Calculated properties

Task: estimate the harmonic transition-state theory on r²SCAN+rVV10//rev-vdW-DF2 result for the reaction Ti(N(CH3)2)2* → Ti(CH3NCH2)(N(CH3)2)* + H* on Si-terminated C54-TiSi2(111) (remark: the same calculation in rev-vdW-DF2 missed its lab check on barriers; the barrier may be too low, as DFT didn't follow the whole path).
Answer: lg(k_fwd/s⁻¹) at 200 °C 3.7, lg(k_fwd/s⁻¹) at 300 °C 5.3, lg(k_fwd/s⁻¹) at 400 °C 6.4 and log₁₀(k_−1/s⁻¹), reverse step, per site with θ = 1 for each reacting adsorbate, T = 300 °C 6.9

Task: estimate the harmonic transition-state theory on r²SCAN+rVV10//rev-vdW-DF2 result for the elementary step CH3CH(CH3)NCH* → CH3CH(CH3)N* + CH* on NiAl(110) with mixed Al/Ni termination (remark: the same calculation in rev-vdW-DF2 missed its lab check on barriers).
Answer: lg(k_fwd/s⁻¹) at 200 °C 1.8, lg(k_fwd/s⁻¹) at 300 °C 3.7, lg(k_fwd/s⁻¹) at 400 °C 5.1 and log₁₀(k_−1/s⁻¹), reverse step, per site with θ = 1 for each reacting adsorbate, T = 300 °C 1.3

Q: What does harmonic transition-state theory on rev-vdW-DF2 give for the reaction Si(CH3)3* → Si(CH3)2* + CH3* on Al-terminated θ-CuAl2(001) (remark: this method missed its lab check on barriers)?
A: The lg(k_fwd/s⁻¹) at 200 °C is 2.7, the lg(k_fwd/s⁻¹) at 300 °C is 4.5, the lg(k_fwd/s⁻¹) at 400 °C is 5.7 and the log₁₀(k_−1/s⁻¹), reverse step, per site with θ = 1 for each reacting adsorbate, T = 300 °C is 3.1.

Task: estimate the harmonic transition-state theory on RPBE//rev-vdW-DF2 result for the reaction HCO* → CH* + O* on Si-terminated NbSi2(10-12).
Answer: lg(k_fwd/s⁻¹) at 200 °C 9.8, lg(k_fwd/s⁻¹) at 300 °C 10.4 and lg(k_fwd/s⁻¹) at 400 °C 10.9

Task: estimate the harmonic transition-state theory on rev-vdW-DF2 result for the C2H2* + O* → CHC* + OH* step on the (111) surface of Mo (remark: this method missed its lab check on barriers).
Answer: log10 of the site-normalized forward rate constant in s⁻¹ at unit coverages, 200 °C 1.0, log10 of the site-normalized forward rate constant in s⁻¹ at unit coverages, 300 °C 3.1, log10 of the site-normalized forward rate constant in s⁻¹ at unit coverages, 400 °C 4.6 and log₁₀(k_−1/s⁻¹), reverse step, per site with θ = 1 for each reacting adsorbate, T = 300 °C 5.4

Q: What does harmonic transition-state theory on r²SCAN+rVV10//rev-vdW-DF2 give for dissociation of adsorbed SiBrCl3 into SiCl3* and Br* on Si-terminated Mo5Si3(110) (remark: the same calculation in rev-vdW-DF2 missed its lab check on barriers; DFT didn't follow the whole path)?
A: The lg(k_fwd/s⁻¹) at 200 °C is 7.2, the lg(k_fwd/s⁻¹) at 300 °C is 8.1, the lg(k_fwd/s⁻¹) at 400 °C is 8.8, the log₁₀(k_−1/s⁻¹), reverse step, per site with θ = 1 for each reacting adsorbate, T = 300 °C is -6.9 and the log10 of the reaction probability per incident gas molecule at 300 °C is -4.7.

Task: estimate the harmonic transition-state theory on optB88-vdW//rev-vdW-DF2 result for the reaction SiHF* → SiH* + F* on Ir(111) (remark: the same calculation in rev-vdW-DF2 missed its lab check on barriers).
Answer: lg(k_fwd/s⁻¹) at 200 °C 0.1, lg(k_fwd/s⁻¹) at 300 °C 2.3, lg(k_fwd/s⁻¹) at 400 °C 3.8 and log₁₀(k_−1/s⁻¹), reverse step, per site with θ = 1 for each reacting adsorbate, T = 300 °C 12.3

Q: What does harmonic transition-state theory on RPBE//rev-vdW-DF2 give for the elementary step Al(C2H5)Cl* → AlCl* + C2H5* on RhAl(110) with mixed Al/Rh termination?
A: The lg(k_fwd/s⁻¹) at 200 °C is 5.3, the lg(k_fwd/s⁻¹) at 300 °C is 6.5, the lg(k_fwd/s⁻¹) at 400 °C is 7.4 and the log₁₀(k_−1/s⁻¹), reverse step, per site with θ = 1 for each reacting adsorbate, T = 300 °C is 7.4.

Task: estimate the harmonic transition-state theory on RPBE//rev-vdW-DF2 result for the CH2CHCH2O* + O* → CH2CHCHO* + OH* step on the (0001) surface of Ru.
Answer: log10 of the site-normalized forward rate constant in s⁻¹ at unit coverages, 200 °C -2.6, log10 of the site-normalized forward rate constant in s⁻¹ at unit coverages, 300 °C 0.2, log10 of the site-normalized forward rate constant in s⁻¹ at unit coverages, 400 °C 2.2 and log₁₀(k_−1/s⁻¹), reverse step, per site with θ = 1 for each reacting adsorbate, T = 300 °C 1.3

Q: What does harmonic transition-state theory on rev-vdW-DF2 give for the dissociation of adsorbed CH3C(CH)(CH3)NH2 into adsorbed CH3C(C)(CH3)NH2 and H on Rh(111) (remark: this method missed its lab check on barriers)?
A: The lg(k_fwd/s⁻¹) at 200 °C is 10.7, the lg(k_fwd/s⁻¹) at 300 °C is 11.1, the lg(k_fwd/s⁻¹) at 400 °C is 11.5 and the log₁₀(k_−1/s⁻¹), reverse step, per site with θ = 1 for each reacting adsorbate, T = 300 °C is 7.7.

Q: What does harmonic transition-state theory on optB88-vdW//rev-vdW-DF2 give for the elementary step WBr5* + * → WBr4* + Br* on tetragonal WSi2(112) with Si termination (remark: the same calculation in rev-vdW-DF2 missed its lab check on barriers; the barrier may be too low, as DFT didn't follow the whole path)?
A: The lg(k_fwd/s⁻¹) at 200 °C is 11.7, the lg(k_fwd/s⁻¹) at 300 °C is 11.9, the lg(k_fwd/s⁻¹) at 400 °C is 12.0 and the log10 of the reaction probability per incident gas molecule at 300 °C is 0.0.

Q: What does harmonic transition-state theory on optB88-vdW//rev-vdW-DF2 give for the reaction MoNI2* → MoI2* + N* on Mo/N-terminated β-Mo2N(001) (remark: the same calculation in rev-vdW-DF2 missed its lab check on barriers; only an estimate, as no saddle converged)?
A: The lg(k_fwd/s⁻¹) at 200 °C is -0.2, the lg(k_fwd/s⁻¹) at 300 °C is 1.9 and the lg(k_fwd/s⁻¹) at 400 °C is 3.4.

Task: estimate the harmonic transition-state theory on RPBE//rev-vdW-DF2 result for SiH3CH2CHCH2(ads) → CH2CHCH2(ads) + SiH3(ads) on NiSi2(111) with Si termination.
Answer: lg(k_fwd/s⁻¹) at 200 °C 0.1, lg(k_fwd/s⁻¹) at 300 °C 2.4, lg(k_fwd/s⁻¹) at 400 °C 4.0, log₁₀(k_−1/s⁻¹), reverse step, per site with θ = 1 for each reacting adsorbate, T = 300 °C 0.2 and log10 of the reaction probability per incident gas molecule at 300 °C -14.2

Task: estimate the harmonic transition-state theory on RPBE//rev-vdW-DF2 result for the reaction CH2NH* → CH2* + NH* on Si-terminated IrSi(011) (axes b < a < c).
Answer: lg(k_fwd/s⁻¹) at 200 °C -3.2, lg(k_fwd/s⁻¹) at 300 °C -0.2, lg(k_fwd/s⁻¹) at 400 °C 1.9, log₁₀(k_−1/s⁻¹), reverse step, per site with θ = 1 for each reacting adsorbate, T = 300 °C 4.1 and log10 of the reaction probability per incident gas molecule at 300 °C -10.5

Q: What does harmonic transition-state theory on rev-vdW-DF2 give for the surface reaction CH3C(CH2)NH_ads → CH3C(CH2)N_ads + H_ads on NiSi(111), Ni/Si termination (remark: this method missed its lab check on barriers)?
A: The lg(k_fwd/s⁻¹) at 200 °C is -0.2, the lg(k_fwd/s⁻¹) at 300 °C is 2.1, the lg(k_fwd/s⁻¹) at 400 °C is 3.8 and the log₁₀(k_−1/s⁻¹), reverse step, per site with θ = 1 for each reacting adsorbate, T = 300 °C is 0.5.

Task: estimate the harmonic transition-state theory on optB88-vdW//rev-vdW-DF2 result for the reaction Hf(HN(CH3)2)(N(CH3)2)(NH)* → Hf(N(CH3)2)(NH)* + HN(CH3)2* on Hf/N-terminated HfN(100) (remark: the same calculation in rev-vdW-DF2 missed its lab check on barriers; the program warned about an electronic state).
Answer: lg(k_fwd/s⁻¹) at 200 °C 5.4, lg(k_fwd/s⁻¹) at 300 °C 6.8, lg(k_fwd/s⁻¹) at 400 °C 7.8 and log₁₀(k_−1/s⁻¹), reverse step, per site with θ = 1 for each reacting adsorbate, T = 300 °C 6.2